Simulation summary

| compound | symmetry | system | method | remark | result |
|---|---|---|---|---|---|
| ScSb3Se4Te2 | Pm, monoclinic | nanosheet, thickness 1 layer | HSE06+D3 | - | mean nearest-neighbour (NN) spacing 2.763 Å; z_max − z_min of the atomic positions 6.873 Å; a-axis lattice constant 4.028 Å; b lattice parameter 7.086 Å |
| Fe3Co4Ge2 | P-3m1, trigonal | (0001) face, 22.1-Å-thick slab | r2SCAN | - | mean nearest-neighbour (NN) spacing 2.414 Å; geometric slab thickness excluding atomic radii 21.22 Å; separation of the closest pair of atoms 2.332 Å |
| Ni3Al | Pmmn | (100) surface, 6.1 Å film | r2SCAN | - | mean nearest-neighbour (NN) spacing 2.446 Å; geometric slab thickness excluding atomic radii 4.064 Å; separation of the closest pair of atoms 2.432 Å |
| ZrMoSi | Pnma | (100) surface, 3.5 Å film | r2SCAN | - | mean nearest-neighbour (NN) spacing 2.554 Å; geometric slab thickness excluding atomic radii 2.442 Å; separation of the closest pair of atoms 2.512 Å |
| FeSi2 (iron disilicide) | - | (110) slab, approximately 8 Å thick, with Co on the outermost Fe sites | PBEsol | - | mean nearest-neighbour (NN) spacing 2.292 Å; z_max − z_min of the atomic positions 5.786 Å; substituent–host nearest-neighbor distance in the film 2.299 Å |
| PtAl3 | Pnma, orthorhombic | (100) face, 3.4-Å-thick slab | PBEsol | - | mean nearest-neighbour (NN) spacing 2.481 Å; geometric slab thickness excluding atomic radii 2.948 Å; separation of the closest pair of atoms 2.462 Å |
| pyrite-type GeN2 | - | (110) face, 5.0-Å-thick slab | r2SCAN | - | mean nearest-neighbour (NN) spacing 1.544 Å; geometric slab thickness excluding atomic radii 4.665 Å; separation of the closest pair of atoms 1.250 Å |
| VRh2 | - | (100) film, about 10 Å thick, with Cu for the outermost Rh | PBEsol | - | mean nearest-neighbour (NN) spacing 2.471 Å; z_max − z_min of the atomic positions 9.365 Å; substituent–host nearest-neighbor distance in the film 2.505 Å |
| MgNi2Ga | - | (110) film, about 8 Å thick, with Al for the outermost Ga | PBEsol | - | mean nearest-neighbour (NN) spacing 2.456 Å; z_max − z_min of the atomic positions 6.631 Å; substituent–host nearest-neighbor distance in the film 2.437 Å |
| rutile molybdenum dioxide | P4_2/mnm, tetragonal | (101) face, 7.8-Å-thick slab | r2SCAN | doubtful | mean nearest-neighbour (NN) spacing 1.935 Å; geometric slab thickness excluding atomic radii 6.436 Å; separation of the closest pair of atoms 1.897 Å |
| BaPdCl4 | Pbcn | (010) surface, 18.6 Å film | HSE06 | - | mean nearest-neighbour (NN) spacing 2.448 Å; geometric slab thickness excluding atomic radii 16.93 Å; separation of the closest pair of atoms 2.305 Å |
| BaLa8Ir4 | C2/m | (110) surface, 8.2 Å film | PBEsol | - | mean nearest-neighbour (NN) spacing 2.773 Å; geometric slab thickness excluding atomic radii 6.275 Å; separation of the closest pair of atoms 2.682 Å |
| ordered InP0.5Sb0.5 | C2, monoclinic | (100) face, 10.9-Å-thick slab | HSE06 | - | mean nearest-neighbour (NN) spacing 2.613 Å; geometric slab thickness excluding atomic radii 9.671 Å; separation of the closest pair of atoms 2.512 Å |
| Ba2PbF6 | Immm, orthorhombic | (001) face, 12.8-Å-thick slab | HSE06 | - | mean nearest-neighbour (NN) spacing 2.571 Å; geometric slab thickness excluding atomic radii 10.58 Å; separation of the closest pair of atoms 2.513 Å |
| BaZnCl4 | Pbcn | (001) surface, 3.4 Å film | HSE06 | - | mean nearest-neighbour (NN) spacing 2.428 Å; geometric slab thickness excluding atomic radii 2.908 Å; separation of the closest pair of atoms 2.309 Å |
| Tl2S2Te | Cmc21 | (110) surface, 11.9 Å film | r2SCAN | - | mean nearest-neighbour (NN) spacing 2.667 Å; geometric slab thickness excluding atomic radii 12.19 Å; separation of the closest pair of atoms 2.391 Å |